DFT results

orthopyroxene MgGeO3 / HSE06 hybrid DFT / magnetization M 0.0 μB/atom
Gd3CuO6 (space group P-1, no. 2) / r2SCAN+U / magnetization M 0.0 μB/atom
Sc4SeS4 (space group C2/m) / r2SCAN meta-GGA / magnetization M 0.0 μB/atom
Cu2HgO4 (space group P-1, no. 2) / r2SCAN meta-GGA / magnetization M 0.0 μB/atom
Ti3Se2S4 (space group P3m1) / r2SCAN+rVV10 / magnetization M 0.0 μB/atom
AlB (space group R-3m) / r2SCAN meta-GGA / magnetization M 0.0 μB/atom
MnIn2F6 (space group P-1, no. 2) / r2SCANh (remark: the magnetic order is undecided) / magnetization M 0.0 μB/atom
Ba2BiO4 (space group I4/mmm, no. 139) / r2SCAN meta-GGA / magnetization M 0.0 μB/atom